Calculated properties

orthorhombic KDySiO<sub>4</sub> in Pnma
functional: r2SCAN
r2SCAN electronic dielectric constant: 2.92

orthorhombic CaTeO<sub>4</sub> in Pbcn
functional: r2SCAN
rigidity modulus: 44 GPa
modulus of elasticity: 115 GPa

monoclinic Be<sub>2</sub>GeSiAs<sub>4</sub> in C2, interstitial hydrogen atom
functional: the study of a defect (r2SCAN+rVV10, against HSE06's band edges)
mid-gap defect formation energy in the most favourable chemical-potential limit: 2.12 eV

Be5CN2 in I-4m2
functional: r2SCANh
average volume per atom: 6.8 Å3/atom

Fe2SiN3 in Cmc21
functional: r2SCAN
theoretical density: 4.74 g/cm³
energy relative to competing phases: 62 meV atom⁻¹
cohesive energy of the solid: 5.25 eV per atom
DOS at the Fermi level: 0.23 per eV per atom

trigonal Ti<sub>13</sub>Se<sub>8</sub>S<sub>18</sub> in P-3
functional: r2SCAN+rVV10
bulk modulus K: 40 GPa

AcRhGe3 in Pm-3n, (111) surface
functional: r2SCAN
surface energy: 0.80 J/m2

FeNiP in P-62m
functional: r2SCAN
formation energy per atom: -0.42 eV per atom

CrB-type MnB(1 0 1) surface
functional: r2SCAN
surface energy: 2.52 J/m2

rhombohedral CoAl<sub>3</sub>O<sub>6</sub> in R-3c
functional: r2SCAN+U
formation energy per atom: -2.83 eV per atom

tetragonal Na<sub>4</sub>Li<sub>2</sub>RhSb<sub>4</sub> in P4/mnc
functional: r2SCAN+rVV10
rigidity modulus: 23 GPa
modulus of elasticity: 57 GPa

orthorhombic Pd<sub>6</sub>B in Pmn2<sub>1</sub>
functional: r2SCAN
average volume per atom: 14.0 Å3/atom

alpha-VO(SO<sub>4</sub>)
functional: r2SCAN+rVV10
bulk modulus K: 69 GPa

cubic Cs<sub>2</sub>TeI<sub>6</sub>(1 1 1) surface in Fm-3m
functional: r2SCAN
ionization energy: 6.01 eV

rhombohedral GaAlP<sub>2</sub> in R3m
functional: r2SCAN
magnetic moment per atom: 0.00 μB/atom

In2Ga8As9P in P1
functional: r2SCAN+rVV10
average volume per atom: 23.2 Å3/atom

TiNi4Cd in F-43m
functional: r2SCAN
magnetic moment per atom: 0.00 μB/atom

wadsleyite (Mg2SiO4) in Imma
functional: r2SCAN
formation energy per atom: -3.04 eV per atom
measured: formation enthalpy -2142 kJ/mol (β, 298 K)

hexagonal La<sub>3</sub>Lu<sub>3</sub>MoSb<sub>2</sub>(21-30) surface in P-62m
functional: r2SCAN
surface energy: 0.92 J/m2

trigonal Pt<sub>3</sub>SbP<sub>5</sub> in P3
functional: HSE06
formation energy per atom: -0.72 eV per atom

tetragonal Tl<sub>2</sub>GaAlTe<sub>4</sub>(1 1 0) surface in I-42m
functional: r2SCAN+rVV10
remark: may be polar
surface energy: 0.61 J/m2

Cs6SiTeF8 in Fm-3m
functional: r2SCAN+rVV10
formation energy per atom: -2.94 eV per atom

hexagonal V<sub>2</sub>WAu<sub>2</sub>C<sub>2</sub> in P6<sub>3</sub>/mmc
functional: r2SCAN
bulk modulus K: 208 GPa

orthorhombic SrLa<sub>2</sub>Ga<sub>2</sub>O<sub>7</sub>(0 1 0) surface in Ama2
functional: r2SCAN
ionization energy: 6.02 eV